DFT results

r²SCAN+rVV10 predicts that Ca on Mo's site in 2H-MoSe2 (P63/mmc) has a QTAIM charge of the Ca atom with the defect in the 0 charge state of 1.31 e, a QTAIM charge of the Ca atom with the defect in the -1 charge state of 1.29 e and a QTAIM charge of the Ca atom with the defect in the -2 charge state of 1.29 e.